According to rev-vdW-DF2//r2SCAN+rVV10, the reaction SiH2Cl2(g) → SiHCl2* + H* (dissociative adsorption) at the two atoms of one dimer (bare Si and bare Si) on Si(001)-2×1, clean, simulated with four surface dimers per cell (1.18 nm² cell) (remark: not checked against measurements) has a precursor-state adsorption energy before reaction (negative = bound) of -0.43 eV and a reaction energy from separated reactants to product of -2.27 eV.